With HSE06, we obtain for the Mo_{i} defect in 4H-SiC (P6_3mc, No. 186) (M_tot = 3 μ_B at q = +3, M_tot = 2 μ_B at q = +2) (remark: the spin is unsure; such energies were too low in their lab check) an E_em^vert (e⁻ capture, initial q = +3) of 2.43 eV, a vertical excitation energy from the defect level to the CBM, initial charge state +2 of 3.11 eV and a Franck-Condon photoionization energy for hole release from charge +3 of 0.71 eV. Calculations on the Ir_{Si} defect in α-quartz SiO2 (P3_221, No. 154) (M_tot = 1 μ_B at q = +2, M_tot = 0 μ_B at q = +1) with HISS (remark: such values missed their lab check) yield an E_em^vert (e⁻ capture, initial q = +2) of 7.27 eV and a Franck-Condon photoionization energy for hole release from charge +2 of 1.70 eV.